Q: What does PBEsol on HSE06 geometries give for a vacancy of B next to a vacancy of N in h-BN in P63/mmc (at the measured lattice, charge -1, spin 1/2, about C2v symmetry, nucleus: B with 3 N at 1.39 to 1.47 Å, 1.39 Å from the atom with the most spin, mean of 2 alike)?
A: The a_iso(¹¹B) is -4.03 MHz, the b(¹¹B) (A∥ = a + 2b) is 3.20 MHz, the nuclear quadrupole coupling constant of ¹¹B is 3.34 MHz and the atomic spin population (Voronoi partitioning) is 0.001 electrons.

Task: estimate the PBEsol on HSE06 geometries result for a boron–boron defect pair (BSi–BSi) in 4H-SiC in P63mc, No. 186 (4H polytype, charge -1, spin 1/2, on the hexagonal site of Si and the hexagonal site of Si, about C1 symmetry, nucleus: B with 4 C at 1.67 to 1.79 Å, part of the defect, 1.67 Å from the atom with the most spin).
Answer: a_iso(¹¹B) -13.5 MHz, b(¹¹B) (A∥ = a + 2b) 1.41 MHz, nuclear quadrupole coupling constant of ¹¹B -0.60 MHz and atomic spin population (Voronoi partitioning) 0.005 electrons